binary-encounter-Bethe (BEB) theory on Hartree-Fock orbitals with an ωB97M-V threshold predicts that gaseous InS (name: indium monosulfide) (remark: not checked against measurements) has an electron-impact ionization rate constant (Maxwellian EEDF, Te = 2 eV) of 7.4e-16 m³/s, an electron-impact ionization rate constant (Maxwellian EEDF, Te = 3 eV) of 4.5e-15 m³/s, an electron-impact ionization rate constant (Maxwellian EEDF, Te = 5 eV) of 2.2e-14 m³/s and an electron-impact ionization rate constant (Maxwellian EEDF, Te = 10 eV) of 8.5e-14 m³/s.
B2GP-PLYP-D3(BJ)//ωB97X-D3(BJ) gives the gas-phase dissociative ionization e⁻ + SiF4(thf) → SiF4⁺ + THF + 2 e⁻ (thf: tetrahydrofuran) (remark: not checked against measurements) a 0 K thermochemical threshold energy of 15.60 eV.
RPBE on r²SCAN geometries predicts that a recoiling O atom in hafnium oxide (HfO2) (monoclinic baddeleyite structure, axes a < b < c, β = 99°, bonded to 4 Hf, 192-atom cell at 0 K, kicked along [0.17 -1 0.28], 30° from pointing at a bonded neighbour, on a line that passes 1.1 Å from the Hf atom 1.9 Å ahead, one trajectory after a recoil of 35.7 eV) (remark: not checked against measurements) has a total formation energy of the relaxed residual defects of 5.46 eV.
ωB97M-V//PBE0-D3(BJ) gives the gas-phase reaction YCp2Me → YCp2 + Me (remark: not checked against measurements) a bond dissociation enthalpy (BDE) at 298 K of 297.3 kJ/mol, a ΔG (298 K, 1 bar) of 255 kJ/mol, a ΔG (500 K, 1 bar) of 224 kJ/mol and a ΔG (700 K, 1 bar) of 194 kJ/mol.
dielectric-dependent r²SCAN hybrid on r²SCAN geometries predicts that P on Ga's site at the As core of the 90° Shockley partial in gallium arsenide (GaAs) [F-43m] (Burgers vector 1/6⟨112⟩, line along ⟨110⟩, glide plane (111), core structure: glide set, with the double-period reconstruction, one defect per 16.0 Å of line) (remark: the same calculation in r2SCAN missed its lab check in Si; the core shifts or is rebuilt, so it depends on the defects' spacing; includes the potential of a charged line, which depends on the cell) has a binding energy to the dislocation (positive = attractive) for a mid-gap Fermi level, charge state -1 at the core and +2 in the bulk of 1.27 eV.
HSE06 on r²SCAN geometries predicts that an In atom (bonded to 5 O at 2.09 to 2.36 Å) in amorphous In-Ga-Zn oxide (In:Ga:Zn = 5:1:6) (defect-free, quenched sample 3) (remark: such values missed their lab check, which had only other elements; a learned potential made the glass) has a ¹¹⁵In C_Q of 227 MHz.
r²SCAN+rVV10 predicts that the reaction aniline → NHPh* + H* (by N-H scission, opening one of the surface's Si-Si bonds) on Si(110):H with one Si–H bond per top-layer atom (1.25 nm² cell) has a newly formed H-Si bond length in the product of 1.50 angstrom and a newly formed N-Si bond length in the product of 1.74 angstrom.
r2SCAN gives an O atom (bonded to 1 In and 2 Ga; 3.52 Å from the defect) at interstitial H (charge +1; as a hydroxyl; nearest metals Zn at 2.5 Å, Zn at 2.5 Å, Zn at 2.5 Å, Ga at 3.2 Å and Ga at 3.2 Å) in amorphous multicomponent oxide with In, Ga and Zn cations in a mole ratio of 1:2:1 (remark: not checked against measurements; a learned potential made the glass; without the cell's charged background, about 0.2 eV higher per unit of positive charge; with the core hole its sign may differ) an initial-state O 1s core-level shift (CLS) from the mean O binding energy in the defect-free film of 0.43 eV and an initial-state O 1s core-level binding energy shift relative to the same atom in the defect-free structure of 0.03 eV.
r2SCAN gives the Σ21 (4-21)[11-2] symmetric tilt grain boundary in diamond-cubic Ge (remark: not checked against measurements) a specific grain boundary energy of 0.660 J m-2 and an excess volume per unit area of 0.24 angstrom.
CCSD(T)//ωB97X-D3(BJ) predicts that the gas-phase dissociation SeO2Br → SeO2 + Br (remark: not checked against measurements) has a bond dissociation energy at 0 K of 0.02 eV.
DD-PBE0 on HSE06 geometries gives a nearest-neighbor O_i–O_i pair in α-alumina (charge +2, spin 1, about C1 symmetry) a summed spin population Σρ(Al) of -0.02 electrons and a summed spin population Σρ(O) of 2.02 electrons.
PBEsol ΔSCF on r²SCAN+rVV10 geometries gives an O atom (in C8H14HfNO; bonded to C and Hf; accepting an H bond from O) of the adsorbed product of the step O-Hf(C5H5)(NMe2)2* + MeOH → O-Hf(C5H5)(NMe2)(OMe)* + HNMe2 (earlier: HfCp(NMe2)3 binds at O-H and loses NMe2 as HNMe2) on hydroxylated α-cristobalite SiO2(101) (single silanols, 4.9 OH/nm²) (coverage 0.61 per nm²) (remark: not checked against measurements; the product may have lower forms) an O 1s core-level shift (CLS) with respect to O bonded to H and C in gas-phase MeOH of -1.77 eV.
LDA predicts that Ca and Si co-doped wurtzite AlN (16.7% and 16.7% of cation sites, respectively) ((0001) film at -3% biaxial strain, one quasi-random Al32Ca8Si8N48 cell) (remark: the same calculation in r2SCAN+rVV10 missed its lab check) has an ε∞,⊥ of 4.79 and an ε∞ (E ∥ c) of 5.01.
PBE0-D3(BJ)//ωB97X-D3(BJ) predicts that the gas-phase ion-pair formation e⁻ + TiF4(PH3) → TiF3(PH3)⁺ + F⁻ + e⁻ (remark: not checked against measurements) has a 0 K thermochemical threshold energy of 9.43 eV.
RPBE + Boltzmann transport gives B19 MoRh [Pmma] (remark: the same calculation in r2SCAN missed its lab check; the phonons aren't converged; the lattice has imaginary phonons at 295 K in one or more functionals) an a-axis electron mean free path at 295 K, ρλ/ρph of 4.67 nm, a phonon-limited electron mean free path at 295 K along the b axis, calculated as ρλ divided by the phonon-limited resistivity of 4.56 nm, a λc at 295 K, electron mean free path from (ρλ)_c/ρph,c of 5.73 nm, a current-weighted electron MFP along a at 295 K of 5.75 nm, a current-weighted electron mean free path along the b axis at 295 K of 5.40 nm and a current-weighted electron MFP along c at 295 K of 6.30 nm.
r²SCAN ΔSCF predicts that an O atom (of a hydroxyl; neighbours In at 2.24 Å (which has 6 O), In at 2.27 Å (6 O), In at 2.33 Å (6 O); H at 1.007 Å; 1.01 Å from the defect) at interstitial H (charge +1; as a hydroxyl; nearest metals Zn at 2.2 Å, In at 2.5 Å, In at 2.5 Å, Zn at 2.7 Å and In at 2.8 Å) in amorphous indium-zinc oxide (5:1 In:Zn) (remark: a learned potential made the glass; without the cell's charged background, about 0.2 eV higher per unit of positive charge) has an O 1s binding energy relative to the average for oxygen in the defect-free film of 1.20 eV.